cubic Cs₂LiYAt₆ in Fm-3m
functional: r2SCAN+rVV10
electron density of states mass: 4.2 m_e
effective density of conduction states at 300 K: 2.2e+20 per cm³
distance to the next conduction band: 0.00 eV
hole mass: 1.0 m_e
hole density of states mass: 4.0 m_e
effective density of valence states at 300 K: 2e+20 per cm³

trigonal TlTa(AsO₄)₂ in P-3m1
functional: r2SCAN
electron density of states mass: 1.9 m_e
effective density of conduction states at 300 K: 6.6e+19 per cm³
distance to the next conduction band: 0.40 eV
hole mass: 5.9 m_e
hole density of states mass: 9.5 m_e
effective density of valence states at 300 K: 7.4e+20 per cm³

Na2YRhO4 in P2/m
functional: r2SCAN
electron density of states mass: 3.0 m_e
effective density of conduction states at 300 K: 1.3e+20 per cm³
distance to the next conduction band: 0.76 eV
hole mass: 2.4 m_e
hole density of states mass: 3.7 m_e
effective density of valence states at 300 K: 1.8e+20 per cm³

rhombohedral Cu₃Zn(OH)₆Cl₂ in R-3m
functional: r2SCAN
electron density of states mass: 12 m_e
effective density of conduction states at 300 K: 1.1e+21 per cm³
distance to the next conduction band of its spin: 0.17 eV
hole mass: 8.6 m_e
hole density of states mass: 7.7 m_e
effective density of valence states at 300 K: 5.3e+20 per cm³

monoclinic CaBiO₃ in C2/c
functional: r2SCAN
electron density of states mass: 0.63 m_e
effective density of conduction states at 300 K: 1.2e+19 per cm³
distance to the next conduction band: 1.57 eV
hole mass: 2.5 m_e
hole density of states mass: 6.7 m_e
effective density of valence states at 300 K: 4.4e+20 per cm³

triclinic RbH₃As₄O₁₂ in P1
functional: r2SCAN
electron density of states mass: 0.57 m_e
effective density of conduction states at 300 K: 1.1e+19 per cm³
distance to the next conduction band: 1.28 eV
hole mass: 18 m_e
hole density of states mass: 17 m_e
effective density of valence states at 300 K: 1.8e+21 per cm³

orthorhombic La₃Ti₄O₁₂ in Pnma
functional: r2SCAN+U
electron density of states mass: 3.4 m_e
effective density of conduction states at 300 K: 1.6e+20 per cm³
distance to the next conduction band of its spin: 0.00 eV
distance to the conduction bottom of the other spin: 0.11 eV
hole mass: 1.2 m_e
hole density of states mass: 4.7 m_e

RbBiNiCl6 in P312
functional: r2SCAN+U+rVV10
electron density of states mass: 12 m_e
effective density of conduction states at 300 K: 9.8e+20 per cm³
distance to the next conduction band of its spin: 0.03 eV
distance to the conduction bottom of the other spin: 1.02 eV
hole mass: 20 m_e
hole density of states mass: 15 m_e

triclinic C₇H₇NO₃ in P-1
functional: r2SCAN+rVV10
electron density of states mass: 4.0 m_e
effective density of conduction states at 300 K: 2e+20 per cm³
distance to the next conduction band: 0.24 eV
hole mass: 14 m_e
hole density of states mass: 13 m_e
effective density of valence states at 300 K: 1.2e+21 per cm³

SrIr2O6 in P-31m
functional: r2SCAN
electron density of states mass: 5.8 m_e
effective density of conduction states at 300 K: 3.5e+20 per cm³
distance to the next conduction band of its spin: 0.00 eV
hole mass: 3.6 m_e
hole density of states mass: 7.0 m_e
effective density of valence states at 300 K: 4.6e+20 per cm³

tetragonal Pb(PF₆)₂ in P-4m2
functional: r2SCAN+rVV10
electron density of states mass: 4.2 m_e
effective density of conduction states at 300 K: 2.1e+20 per cm³
distance to the next conduction band: 0.34 eV
hole mass: 2.3 m_e
hole density of states mass: 3.0 m_e
effective density of valence states at 300 K: 1.3e+20 per cm³

monoclinic SrPO₃F in P2₁/c
functional: r2SCAN
electron density of states mass: 0.49 m_e
effective density of conduction states at 300 K: 8.6e+18 per cm³
distance to the next conduction band: 1.77 eV
hole mass: 9.2 m_e
hole density of states mass: 11 m_e
effective density of valence states at 300 K: 9.2e+20 per cm³

Fe6O5F7 in P1
functional: r2SCAN+U
electron density of states mass: 21 m_e
effective density of conduction states at 300 K: 2.3e+21 per cm³
distance to the next conduction band of its spin: 0.01 eV
distance to the conduction bottom of the other spin: 0.01 eV
hole density of states mass: 16 m_e
effective density of valence states at 300 K: 1.6e+21 per cm³

triclinic Pm₆CrSi₂S₁₄ in P1
functional: r2SCAN
electron density of states mass: 2.1 m_e
effective density of conduction states at 300 K: 7.5e+19 per cm³
distance to the next conduction band of its spin: 0.11 eV
hole mass: 11 m_e
hole density of states mass: 7.7 m_e
effective density of valence states at 300 K: 5.4e+20 per cm³

monoclinic Tl₃PaV₂S₆ in C2/m
functional: r2SCAN
electron density of states mass: 0.83 m_e
effective density of conduction states at 300 K: 1.9e+19 per cm³
distance to the next conduction band of its spin: 0.58 eV
hole mass: 6.3 m_e
hole density of states mass: 8.0 m_e
effective density of valence states at 300 K: 5.7e+20 per cm³

Pb7Fe7F34 in P-1
functional: r2SCAN+U
electron density of states mass: 18 m_e
effective density of conduction states at 300 K: 2e+21 per cm³
distance to the next conduction band of its spin: 0.00 eV
distance to the conduction bottom of the other spin: 0.04 eV
hole density of states mass: 14 m_e
effective density of valence states at 300 K: 1.4e+21 per cm³

triclinic SrLa₂Co₃O₉ in P-1
functional: r2SCAN+U
electron density of states mass: 0.96 m_e
effective density of conduction states at 300 K: 2.4e+19 per cm³
distance to the next conduction band of its spin: 0.32 eV
distance to the conduction bottom of the other spin: 0.35 eV
hole mass: 0.66 m_e
hole density of states mass: 0.67 m_e

rhombohedral ScF₃ in R-3c
functional: r2SCAN
electron density of states mass: 8.2 m_e
effective density of conduction states at 300 K: 5.9e+20 per cm³
distance to the next conduction band: 0.00 eV
hole mass: 5.1 m_e
hole density of states mass: 17 m_e
effective density of valence states at 300 K: 1.7e+21 per cm³

rhombohedral YInSe₃ in R3m
functional: r2SCAN+rVV10
electron density of states mass: 0.20 m_e
effective density of conduction states at 300 K: 2.3e+18 per cm³
distance to the next conduction band: 2.45 eV
hole mass: 1.1 m_e
hole density of states mass: 2.3 m_e
effective density of valence states at 300 K: 8.5e+19 per cm³

orthorhombic La₃ScO₆ in Cmc2₁
functional: r2SCAN
electron density of states mass: 1.3 m_e
effective density of conduction states at 300 K: 3.5e+19 per cm³
distance to the next conduction band: 0.26 eV
hole mass: 4.2 m_e
hole density of states mass: 6.5 m_e
effective density of valence states at 300 K: 4.2e+20 per cm³

rhombohedral HfHSBr in R3m
functional: r2SCAN+rVV10
electron density of states mass: 3.4 m_e
effective density of conduction states at 300 K: 1.6e+20 per cm³
distance to the next conduction band: 0.33 eV
hole mass: 0.98 m_e
hole density of states mass: 3.7 m_e
effective density of valence states at 300 K: 1.8e+20 per cm³

lacunar spinel GaV₄S₈ in F-43m
functional: HSE06
electron density of states mass: 0.69 m_e
effective density of conduction states at 300 K: 1.4e+19 per cm³
hole mass: 1.3 m_e
hole density of states mass: 2.7 m_e
effective density of valence states at 300 K: 1.1e+20 per cm³

cubic Fr₂NaLuBr₆ in Fm-3m
functional: r2SCAN+rVV10
electron density of states mass: 4.0 m_e
effective density of conduction states at 300 K: 2e+20 per cm³
distance to the next conduction band: 0.00 eV
hole mass: 1.9 m_e
hole density of states mass: 7.3 m_e
effective density of valence states at 300 K: 4.9e+20 per cm³

cubic Mg₆ZrO₈ in Fm-3m
functional: r2SCAN
electron density of states mass: 0.39 m_e
effective density of conduction states at 300 K: 6e+18 per cm³
distance to the next conduction band: 0.25 eV
hole mass: 2.6 m_e
hole density of states mass: 16 m_e
effective density of valence states at 300 K: 1.6e+21 per cm³

orthorhombic C₂H₈B₂F₆LiNO in Cmcm
functional: r2SCAN+rVV10
electron density of states mass: 1.1 m_e
effective density of conduction states at 300 K: 2.9e+19 per cm³
distance to the next conduction band: 0.62 eV
hole mass: 4.9 m_e
hole density of states mass: 6.8 m_e
effective density of valence states at 300 K: 4.4e+20 per cm³

monoclinic C₆H₁₄Cl₂MnN₂O₄ in P2₁
functional: r2SCAN+rVV10
electron density of states mass: 9.2 m_e
effective density of conduction states at 300 K: 6.9e+20 per cm³
distance to the next conduction band of its spin: 0.03 eV
hole density of states mass: 21 m_e
effective density of valence states at 300 K: 2.5e+21 per cm³
distance to the next valence band of its spin: 0.12 eV

tetragonal BaIr₄In₂Ge₄ in I-42m
functional: r2SCAN
electron density of states mass: 3.5 m_e
effective density of conduction states at 300 K: 1.6e+20 per cm³
distance to the next conduction band: 0.16 eV
hole mass: 0.37 m_e
hole density of states mass: 0.59 m_e
effective density of valence states at 300 K: 1.1e+19 per cm³

triclinic C₁₁H₁₈N₂Sn in P-1
functional: r2SCAN+rVV10
electron density of states mass: 4.9 m_e
effective density of conduction states at 300 K: 2.7e+20 per cm³
distance to the next conduction band: 0.02 eV
hole mass: 7.6 m_e
hole density of states mass: 11 m_e
effective density of valence states at 300 K: 8.7e+20 per cm³

BaZnOS in Cmcm
functional: r2SCAN
electron density of states mass: 0.51 m_e
effective density of conduction states at 300 K: 9.2e+18 per cm³
distance to the next conduction band: 1.26 eV
hole mass: 0.87 m_e
hole density of states mass: 1.1 m_e
effective density of valence states at 300 K: 2.8e+19 per cm³

monoclinic Na₃Cd₂UO₆ in C2/m
functional: r2SCAN+U
electron density of states mass: 0.50 m_e
effective density of conduction states at 300 K: 8.8e+18 per cm³
distance to the next conduction band of its spin: 0.92 eV
distance to the conduction bottom of the other spin: 0.02 eV
hole density of states mass: 31 m_e
effective density of valence states at 300 K: 4.3e+21 per cm³

trigonal RaGaSiH in P3m1
functional: r2SCAN
electron density of states mass: 1.4 m_e
effective density of conduction states at 300 K: 4.3e+19 per cm³
distance to the next conduction band: 1.20 eV
hole mass: 0.68 m_e
hole density of states mass: 1.4 m_e
effective density of valence states at 300 K: 4.4e+19 per cm³

orthorhombic Zn₃As₂O₆ in Pbam
functional: r2SCAN
electron density of states mass: 1.6 m_e
effective density of conduction states at 300 K: 5.3e+19 per cm³
distance to the next conduction band: 0.00 eV
hole mass: 2.4 m_e
hole density of states mass: 2.1 m_e
effective density of valence states at 300 K: 7.9e+19 per cm³